{"formula": "calcium titanium tin oxide (CaTi2SnO6)", "sg": "P4/mmm", "xc": "PBEsol", "remark": "doubtful", "conduction-band effective mass [m₀]": 0.59}
{"formula": "RbAlO2", "sg": "Fd-3m", "xc": "GLLB-SC", "conduction-band effective mass [m₀]": 0.44}
{"formula": "molybdenum disulphide", "case": "two-dimensional structure, uniaxial strain of +1% parallel to the shortest primitive vector, no Poisson relaxation", "xc": "PBEsol", "conduction-band effective mass [m₀]": 0.43}
{"formula": "orthorhombic lanthanum dititanate", "sg": "Cmc21", "case": "[010], [100] shear strain component = +1.2%", "xc": "PBEsol", "conduction-band effective mass [m₀]": 1.40}
{"formula": "silicon dioxide", "sg": "I-4m2", "case": "under biaxial strain of +1.5% in the (100) plane, other dimensions fixed", "xc": "PBEsol", "conduction-band effective mass [m₀]": 0.63, "lab value": "SiO2 (amorphous): electron mass = 0.5 m_e (film, tunnelling effective mass, thermally grown thin oxide, Fowler-Nordheim tunnelling)"}
{"formula": "nitratine (NaNO3)", "sg": "R-3c", "xc": "PBEsol", "conduction-band effective mass [m₀]": 2.47}
{"formula": "PbZrO2Se", "sg": "P4/mmm", "case": "at 15 GPa", "xc": "r2SCAN", "remark": "doubtful: the cell may not be fully relaxed", "conduction-band effective mass [m₀]": 0.13}
{"formula": "barium titanium lead oxide (Ba2TiPbO6)", "sg": "Amm2", "case": "under biaxial strain of +3.6% in the (100) plane, other dimensions fixed", "xc": "PBEsol", "remark": "doubtful", "conduction-band effective mass [m₀]": 0.91}
{"formula": "cubic barium chloride", "sg": "Fm-3m", "case": "[001] axis strained by +1.5%, remaining dimensions unchanged", "xc": "WC", "remark": "doubtful", "conduction-band effective mass [m₀]": 0.41}
{"formula": "Mn2SeTe", "sg": "Cm", "xc": "PBEsol", "conduction-band effective mass [m₀]": 1.62}
{"formula": "4H-silicon carbide", "sg": "P63mc", "case": "[0001] axis strained by +3%, remaining dimensions unchanged", "xc": "GFN1-xTB (tight binding)", "conduction-band effective mass [m₀]": 0.54, "lab value": "unstrained SiC (4H, P63mc): electron mass = 0.36 m_e (300 K)"}
{"formula": "Pb2HfZrO6", "sg": "P4/mmm", "xc": "AM05", "remark": "doubtful", "conduction-band effective mass [m₀]": 0.26}
{"formula": "O8Si2SnZr", "sg": "I-4m2", "xc": "mBJ", "conduction-band effective mass [m₀]": 0.53}
{"formula": "aluminum nitride", "xc": "PW91", "conduction-band effective mass [m₀]": 0.30}
{"formula": "bismuth indium gallium oxide (Bi2InGaO6)", "sg": "P-6m2", "case": "at 3 GPa", "xc": "PBEsol", "conduction-band effective mass [m₀]": 0.38}
{"formula": "Sr3SiSe", "sg": "P3m1", "xc": "PBE", "conduction-band effective mass [m₀]": 0.20}